Computed values

Calculations on ordered CuSe₀.₅Te₀.₅ (#25) with revPBE+D3(BJ) yield a density of states within about 0.2 eV of the Fermi level of 0.444 states/eV per atom and a mean Fermi velocity of 5.255 10⁵ m/s.
Calculations on an isolated sheet of MoNbS₄ (#12) (1 layer) with PBE+D3(BJ) yield a density of states within about 0.2 eV of the Fermi level of 0.521 states/eV per atom.
With PBEsol, we obtain for the (001) surface of NbPSe (Immm) (18.6 Å film) a density of states within about 0.2 eV of the Fermi level of 0.514 states/eV per atom.
With PBEsol, we obtain for a GaAgCa₂(010) slab (#38) (8.2 Å film) a density of states within about 0.2 eV of the Fermi level of 0.857 states/eV per atom.
With PBEsol, we obtain for a rhombohedral antimony(0001) slab (7.4 Å film) (remark: doubtful: the k-mesh, or the interpolation on it, may be too coarse) a density of states within about 0.2 eV of the Fermi level of 0.104 states/eV per atom.
Calculations on a film with its surfaces parallel to the (110) planes of iron (Fe) (about 14 Å thick, with Ni for the outermost Fe) with LDA yield a density of states within about 0.2 eV of the Fermi level of 1.111 states/eV per atom, a spin polarisation near the Fermi level of 5.27 % and a largest spin moment on one atom of 2.358 μB.
With PBE, we obtain for TiTaSi₂ (#65) a density of states within about 0.2 eV of the Fermi level of 0.555 states/eV per atom and a mean Fermi velocity of 4.622 10⁵ m/s.
With LDA, we obtain for NiFe (P4/mmm) a density of states within about 0.2 eV of the Fermi level of 1.274 states/eV per atom, a spin polarisation near the Fermi level of -42.92 % and a largest spin moment on one atom of 2.384 μB. Experimentally, Fe0.5Ni0.5 (alloy, Fm-3m) has an ordered moment of 2.54 μB (single crystal, for Fe, 300 K, disordered, neutron scattering).
Calculations on a Mo₆W(110) slab (#12) (8.7 Å film) with PBE yield a density of states within about 0.2 eV of the Fermi level of 0.945 states/eV per atom.
Calculations on the (11-20) surface of CoCuSi4 (R-3m) (5.8 Å film) with PBE (remark: doubtful) yield a density of states within about 0.2 eV of the Fermi level of 0.512 states/eV per atom.
With r²SCAN, we obtain for a Nb₂ZrCN₂(010) slab (#71) (4.5 Å film) a density of states within about 0.2 eV of the Fermi level of 0.420 states/eV per atom.
Calculations on a δ-tungsten mononitride(112̄0) slab (7.2 Å film) with revPBE yield a density of states within about 0.2 eV of the Fermi level of 0.614 states/eV per atom.
Calculations on an ordered Hf₀.₅Ti₁.₅N(010) slab (#38) (13.9 Å film) with PBEsol yield a density of states within about 0.2 eV of the Fermi level of 0.688 states/eV per atom.
With r2SCAN+SOC, we obtain for the (110) surface of OsRhAl2 (Fm-3m) (8.4 Å film) a density of states within about 0.2 eV of the Fermi level of 0.491 states/eV per atom.
Calculations on an IrRuGeSi(110) slab (#99) (6.2 Å film) with AM05 yield a density of states within about 0.2 eV of the Fermi level of 0.611 states/eV per atom.
Calculations on the (100) surface of NiZnAl2 (P21/m) (12.4 Å film) with BLYP yield a density of states within about 0.2 eV of the Fermi level of 0.371 states/eV per atom.
Calculations on an ordered NiGe₀.₅Si₀.₅(100) slab (#4) (14.0 Å film) with PW91 yield a density of states within about 0.2 eV of the Fermi level of 0.425 states/eV per atom.
With WC, we obtain for an AlTi₂C MAX phase(112̄0) slab (#194) (7.7 Å film) a density of states within about 0.2 eV of the Fermi level of 0.799 states/eV per atom.
With PW91, we obtain for the (11-20) surface of Fe2Ni2AsP (R-3m) (7.4 Å film) a density of states within about 0.2 eV of the Fermi level of 0.572 states/eV per atom, a spin polarisation near the Fermi level of -37.91 % and a largest spin moment on one atom of 2.502 μB.
Calculations on ordered FeS₀.₅Se₀.₅ (#99) with rev-vdW-DF2 yield a density of states within about 0.2 eV of the Fermi level of 0.630 states/eV per atom and a mean Fermi velocity of 2.725 10⁵ m/s.
With PBE, we obtain for a Ru₂LaP₂(101) slab (#139) (7.5 Å film) a density of states within about 0.2 eV of the Fermi level of 0.749 states/eV per atom.
With LDA, we obtain for MoFe2B4 (Immm) a density of states within about 0.2 eV of the Fermi level of 0.560 states/eV per atom, a spin polarisation near the Fermi level of -60.01 % and a largest spin moment on one atom of 0.697 μB.
Calculations on Hf₃CN₂ (#71) with r2SCAN+SOC yield a density of states within about 0.2 eV of the Fermi level of 0.248 states/eV per atom.
Calculations on an ordered W₀.₅Mo₀.₅(010) slab (#25) (11.1 Å film) with PBEsol (remark: doubtful) yield a density of states within about 0.2 eV of the Fermi level of 0.748 states/eV per atom.